First-principles data

Task: estimate the DFT-PBEsol result for VCr7 (I4/mmm).
Answer: DOS within ~0.2 eV of E<sub>F</sub> 0.599 states/eV per atom, arithmetic mean of the Voigt and Reuss shear moduli 126.0 GPa, Hill-averaged Young's modulus 327.5 GPa, elastic stiffness c11 429.7 GPa, elastic stiffness c12 241.0 GPa and elastic stiffness c13 147.6 GPa

Task: estimate the HSE03+SOC result for AlCuTa (I4mm, no. 107).
Answer: DOS within ~0.2 eV of E<sub>F</sub> 0.344 states/eV per atom and Fermi-surface average of v<sub>F</sub> 5.952 10⁵ m/s

Task: estimate the SCAN result for Al<sub>4</sub>Ga<sub>3</sub>InLa<sub>2</sub> (Amm2, no. 38).
Answer: DOS within ~0.2 eV of E<sub>F</sub> 0.501 states/eV per atom

Q: What does MS1 give for BNi<sub>2</sub> (I4/mcm, no. 140)?
A: The DOS within ~0.2 eV of E<sub>F</sub> is 0.577 states/eV per atom.

Q: What does DFT-HSE06 give for La<sub>2</sub>NiP<sub>2</sub> (I4/mmm, no. 139) (+3% biaxial strain in (100), no Poisson relaxation)?
A: The DOS within ~0.2 eV of E<sub>F</sub> is 0.135 states/eV per atom, the strain-induced change in total energy is 19.84 meV atom⁻¹ and the average in-plane stress (σ<sub>xx</sub> + σ<sub>yy</sub>)/2 (tensile > 0) is 4.062 GPa.

Q: What does DFT-HSE06 give for Cu<sub>2</sub>Si (Immm, no. 71)?
A: The DOS within ~0.2 eV of E<sub>F</sub> is 0.207 states/eV per atom, the Fermi-surface average of v<sub>F</sub> is 10.92 10⁵ m/s and the relative energy E<sub>rel</sub> (reference: P-62m structure) is 17.93 meV atom⁻¹.

Q: What does WC give for SrAgZn2In (Imm2)?
A: The DOS within ~0.2 eV of E<sub>F</sub> is 0.527 states/eV per atom.

Q: What does MS-PBEl give for Au3Zn (Cmmm) (on the lattice of Au3Ag)?
A: The DOS within ~0.2 eV of E<sub>F</sub> is 0.275 states/eV per atom.